{"compound": "reaction IrCp(CO)2(g) + 3/2 Al(CH3)2Cl(g) → IrAl(s) + 1/2 AlCl3(g) + CpH(g) + 3/2 C2H2(g) + 2 CO(g) + 5/2 H2(g)", "method": "ωB97M(2) with measured sublimation enthalpies and rev-vdW-DF2's formation energy of the solid", "remark": "the same calculation in ωB97M-V missed its lab check", "ΔHr at 298 K [eV]": 4.38}
{"compound": "reaction MoHCp(CO)3(g) + 1/4 CH3CH2OH(g) → Mo(s) + 13/8 CH2CHCCH(g) + 1/4 CH3CHO(g) + 3/2 CO2(g)", "method": "ωB97M-V with measured sublimation enthalpies", "remark": "this method missed its lab check", "ΔHr at 298 K [eV]": 2.14}
{"compound": "IrF6(g) + 3/2 CH3OH(g) → Ir(s) + 3/2 CO(g) + 6 HF(g)", "method": "ωB97M-V with measured sublimation enthalpies", "remark": "this method missed its lab check", "ΔHr at 298 K [eV]": -5.93}
{"compound": "reaction 4 Zn(C2H5)2(g) + RuCl4(g) → Ru(s) + 4 Zn(C2H5)Cl(g) + 4 C2H4(g) + 2 H2(g)", "method": "ωB97M-V with measured sublimation enthalpies", "remark": "this method missed its lab check", "ΔHr at 298 K [eV]": -4.05}